Calculations on Zn on Al's site next to a vacancy of N in wurtzite AlN [P63mc] (charge -1, spin 1/2, about Cs symmetry, nucleus: Al with 3 N at 1.90 to 1.94 Å, 3.11 Å from the atom with the most spin, mean of 2 alike) with PBEsol on HSE06 geometries (remark: the isotropic part lacks core polarization) yield an isotropic hyperfine parameter a for ²⁷Al of 148 MHz and a b(²⁷Al) = (A_∥ − A_iso)/2 of 13.8 MHz.
Calculations on the vacancy–hafnium complex (V_Al–Hf_Al) in alpha-aluminium oxide (charge -3, spin 1/2, about C1 symmetry, nucleus: Al with 6 O at 1.81 to 2.00 Å, 3.42 Å from the atom with the most spin) with PBEsol on HSE06 geometries (remark: the isotropic part lacks core polarization) yield an isotropic hyperfine parameter a for ²⁷Al of 10.3 MHz and a b(²⁷Al) = (A_∥ − A_iso)/2 of 0.80 MHz.